HSE06@PBE run on rhombohedral GaF3, keeping the AlF3 lattice finished: calculated band gap = 7.23 eV; vs experiment: unstrained GaF3 (rhombohedral, R-3c): band gap 9.6 eV
DFT (PBE) run on CdS (P63mc, no. 186), at 1 GPa finished: calculated band gap = 1.07 eV; vs experiment: CdS (hexagonal (greenockite)) at ambient pressure: band gap 2.42 eV (direct)
PBE0 run on Cu2BiSbS4 (P21/m, no. 11), uniaxially strained by +2.4% along [010] finished: calculated band gap = 2.03 eV
GW (G₀W₀@PBEsol) run on SiGe (P3m1) finished: calculated band gap = 0.88 eV; vs experiment: Si0.5Ge0.5 (alloy, amorphous): optical gap 1.43 eV (film, hydrogenated a-Si,Ge:H, about 50 at.% Ge, magnetron sputtered, Tauc plot)